Simulation summary

PBEsol run on HfNb2O7 (Pa-3), at 4 GPa finished: total (electronic + ionic) dielectric constant = 11.6